First-principles data

| Formula | Method | Remark | Electron barrier [eV] | Hole barrier [eV] |
|---|---|---|---|---|
| TaMoN/SiGe(110) contact | r²SCAN with HSE06 band edges | this method failed its lab check | 0.63 | 0.41 |